Calculated properties

1. CaH2Te2 [P-3m1]: r2SCAN+rVV10 electron effective mass m* 0.51 m_e
2. Ag3Bi2 [C2/m]: r2SCAN+SOC (remark: doubtful: it includes the strain energy of another functional's geometry) enthalpy of formation 0.17 eV/atom
3. Bi3Se3O2 [I4/mmm, #139]: r2SCAN+D3(BJ) calculated Eg 0.60 eV
4. Ga2PbNi2 [P6_3/mmc, #194]: PBEsol lowest zone-center optical phonon frequency (negative if imaginary) 58.51 cm^-1
5. ordered MgSn0.5Si0.5N2 [I-42m, #121], uniaxial strain ε = +1% along [001]: HSE06 atomic volume 12.0 Å³ per atom
6. ordered Al0.875Ga0.125P0.25As0.75 [Pmm2, #25]: HSE06 calculated smallest direct gap 2.074 eV
7. yttrium orthovanadate [I4_1/amd, #141], +2% equibiaxial strain in (100), other strain components zero: PBEsol electron effective mass m* 1.13 m_e
8. AgPt2Mg4 [R-3m, #166], -2.4% equibiaxial strain in (0001), other strain components zero: HSE06 mean density of states in a window of roughly ±0.2 eV centred on EF 0.278 states/eV per atom
9. rhombohedral lanthanum gallate [R-3c, #167], +3.6% shear deformation between [0001] and [1-100]: HSE06 electron effective mass m* 0.46 m_e
10. NiRhTe [F-43m]: WC enthalpy of formation -0.01 eV/atom
11. CsRb2Ag3BiSb [R3m]: PBEsol elastic tensor component C33 33.16 GPa, elastic tensor component C44 11.80 GPa, Voigt-Reuss-Hill Poisson ratio ν_VRH 0.282, isotropic aggregate VP 2.324 km/s, isotropic aggregate VS 1.280 km/s, θD^el 131.3 K
12. ordered CdSe0.5Te0.5 [P3m1, #156]: r²SCAN unit cell dimension a 4.490 Å, length of lattice vector c 29.35 Å, crystallographic density Dx 5.592 g/cc, average nearest-neighbor distance 2.713 Å
13. FeCo2PtN [P4/mmm], at 3 GPa: PBEsol net magnetic moment μ 1.17 Bohr magnetons per atom
14. Pt3Hf5 [P4/mmm, #123]: PET-OMat-S (machine-learned potential) lowest zone-center optical phonon frequency (negative if imaginary) 38.60 cm^-1
15. Ba4SrCdN2Bi2 [Cmmm, #65]: SevenNet-0 (machine-learned potential) enthalpy of formation -0.73 eV/atom
16. ordered In0.5Al0.5As [P3m1, #156]: PBEsol atomic volume 25.4 Å³ per atom